Simulation summary

Li15Si4 in I-43d, germanium-on-silicon substitution (GeSi), 1 in every 8 substituted | WC (remark: doubtful: it includes the strain energy of another functional's geometry) | substitution energy -0.50 eV
MgSb2O6 in P42/mnm, N substituting for O (site 1 of 2), 1 in 24 | PBEsol | substitution energy 4.64 eV
CuAl7 in C2/m, cadmium-on-aluminum substitution (CdAl) (site 1 of 4), 1 in every 21 substituted | PBEsol | substitution energy 0.65 eV
shandite-type Ni3Sn2S2 in R-3m, chlorine-on-sulfur substitution (ClS), 1 in every 8 substituted | LDA (remark: doubtful: it includes the strain energy of another functional's geometry) | substitution energy 0.46 eV
B1 zinc monoxide, copper-on-zinc substitution (CuZn), 1 in every 16 substituted | LDA (remark: doubtful: it includes the strain energy of another functional's geometry) | substitution energy 2.24 eV
kesterite copper zinc tin sulphide, lead-on-copper substitution (PbCu) (site 2 of 2), 1 in every 8 substituted | PBE+D3(BJ) (remark: doubtful: it includes the strain energy of another functional's geometry) | substitution energy 1.49 eV
Ga3AlP4 in Amm2, lead-on-gallium substitution (PbGa) (site 2 of 2), 1 in every 12 substituted | PBE+D3(BJ) (remark: doubtful: it includes the strain energy of another functional's geometry) | substitution energy 2.36 eV
sulphotsumoite (Bi3Te2S), phosphorus-on-sulfur substitution (PS), 1 in every 6 substituted | r²SCAN+D3(BJ) | substitution energy 1.40 eV
Sn3Si5 in P1, As substituting for Si (site 4 of 5), 1 in 20 | PBEsol | substitution energy 0.27 eV
TaNbAsP in Pc, molybdenum-on-niobium substitution (MoNb), 1 in every 8 substituted | PBE | substitution energy 0.96 eV
SnGe2Si3N8 in C2, gallium-on-silicon substitution (GaSi) (site 2 of 2), 1 in every 6 substituted | PBE | substitution energy 3.00 eV
Ta2O5 in Cmmm, Ge substituting for Ta, under +0.8% of biaxial strain in the (001) plane, 1 in 12 | r2SCAN | substitution energy 7.23 eV